Task: estimate the LAK on r²SCAN geometries result for a Ga atom (bonded to 5 O; 3.39 Å from the defect) at an O vacancy (charge 0; the missing O was bonded to 1 Ga and 2 Zn; nearest metals Ga at 1.4 Å, Zn at 1.8 Å, Zn at 1.9 Å, Ga at 2.9 Å and Ga at 3.0 Å) in amorphous InGaZnO4 (cooled at 3 K/ps) (remark: such values missed their lab check; a learned potential made the glass).
Answer: C_Q(⁷¹Ga) -5.9 MHz